Formula; Space group; System; Functional; Remark; Result
CsCl-type HfCo (110) surface; -; 8.8 Å film; PBEsol; doubtful; "electronic DOS in a window of about ±0.2 eV centered on the Fermi energy 0.677 states/eV per atom; highest spin moment of any atom 0.000 μ_B"
PdNiGeSi; P21/m; (010) surface, 5.2 Å film; AM05; -; electronic DOS in a window of about ±0.2 eV centered on the Fermi energy 0.651 states/eV per atom
Pt2Si3 (platinum silicide); #194; (0001) slab, 12.1 Å film; PBEsol; -; electronic DOS in a window of about ±0.2 eV centered on the Fermi energy 0.304 states/eV per atom
BaNi2As2 (barium nickel arsenide); #12; (110) slab, 11.8 Å film; PBE; -; electronic DOS in a window of about ±0.2 eV centered on the Fermi energy 0.602 states/eV per atom
hcp lead (0001) surface; -; 14.6 Å film; optB88-vdW; -; electronic DOS in a window of about ±0.2 eV centered on the Fermi energy 0.698 states/eV per atom
dizirconium silicide (101) surface; #140; 10.3 Å film; AM05; -; electronic DOS in a window of about ±0.2 eV centered on the Fermi energy 0.763 states/eV per atom
TiMo3N2 (titanium molybdenum nitride); #44; (010) slab, 6.3 Å film; r²SCAN; -; electronic DOS in a window of about ±0.2 eV centered on the Fermi energy 0.560 states/eV per atom
Li-Ag compound LiAg3; #139; (100) slab, 8.0 Å film; PBEsol; doubtful: the k-mesh, or the interpolation on it, may be too coarse; electronic DOS in a window of about ±0.2 eV centered on the Fermi energy 0.443 states/eV per atom
chromium tantalate; #65; -; PBEsol; -; "electronic DOS in a window of about ±0.2 eV centered on the Fermi energy 0.126 states/eV per atom; spin polarisation in the vicinity of the Fermi level 97.79 %; highest spin moment of any atom 2.331 μ_B"
TiCr2Si6 (titanium chromium silicide); #21; (001) slab, 12.7 Å film; PBE; doubtful; electronic DOS in a window of about ±0.2 eV centered on the Fermi energy 0.606 states/eV per atom
Ni3Te2 (nickel telluride); #11; -; r²SCAN; -; electronic DOS in a window of about ±0.2 eV centered on the Fermi energy 0.826 states/eV per atom
CdCoO2 (cadmium cobalt oxide); #166; -; PBEsol; -; "electronic DOS in a window of about ±0.2 eV centered on the Fermi energy 0.953 states/eV per atom; Fermi-surface average of vF 0.984 10⁵ m/s; spin polarisation in the vicinity of the Fermi level -98.12 %; GH 35.76 GPa; Young's modulus E in the Hill approximation 100.4 GPa; stiffness matrix element C11 200.0 GPa"
Au4Ag; Immm; (001) surface, 14.7 Å film; r2SCAN+D3(BJ); -; electronic DOS in a window of about ±0.2 eV centered on the Fermi energy 0.268 states/eV per atom
BaCu2As2; -; (101) film, about 8 Å thick (on the ordered crystal's own axes), with Sb for the outermost As; PBEsol; -; electronic DOS in a window of about ±0.2 eV centered on the Fermi energy 0.471 states/eV per atom
ordered TiSi0.5Ge0.5; #12; -; r2SCAN+rVV10; -; electronic DOS in a window of about ±0.2 eV centered on the Fermi energy 0.513 states/eV per atom
1T-platinum diselenide; #164; -; SCAN; -; "electronic DOS in a window of about ±0.2 eV centered on the Fermi energy 0.163 states/eV per atom; Fermi-surface average of vF 4.518 10⁵ m/s"
MoSi2C3; Imm2; (010) surface, 9.7 Å film; LDA; -; electronic DOS in a window of about ±0.2 eV centered on the Fermi energy 0.359 states/eV per atom
IrCoCdSi (iridium cobalt cadmium silicide); #99; -; LDA; -; "electronic DOS in a window of about ±0.2 eV centered on the Fermi energy 0.540 states/eV per atom; Fermi-surface average of vF 3.772 10⁵ m/s; highest spin moment of any atom 0.001 μ_B"
L21 MnFe2Si; -; -; LDA; -; "electronic DOS in a window of about ±0.2 eV centered on the Fermi energy 1.014 states/eV per atom; Fermi-surface average of vF 1.351 10⁵ m/s; spin polarisation in the vicinity of the Fermi level 95.20 %; highest spin moment of any atom 2.278 μ_B"
MgNiTe4; P21/c; (001) surface, 13.4 Å film; PBEsol; -; electronic DOS in a window of about ±0.2 eV centered on the Fermi energy 0.456 states/eV per atom
Mn-Fe compound MnFe; -; (101) thin film, about 8 Å thick ({111} on the underlying cubic axes); PBEsol; doubtful; electronic DOS in a window of about ±0.2 eV centered on the Fermi energy 1.401 states/eV per atom
HfTiSi2; -; (010) film, about 10 Å thick (on the ordered crystal's own axes), with Ta for the outermost Hf; RPBE; -; "electronic DOS in a window of about ±0.2 eV centered on the Fermi energy 0.653 states/eV per atom; spin polarisation in the vicinity of the Fermi level -10.72 %; highest spin moment of any atom 0.222 μ_B"
RuPdSi4; R-3m; -; PBE; -; electronic DOS in a window of about ±0.2 eV centered on the Fermi energy 0.363 states/eV per atom
ReRu; P-3m1; (10-10) surface, 7.1 Å film; PBEsol; -; electronic DOS in a window of about ±0.2 eV centered on the Fermi energy 0.952 states/eV per atom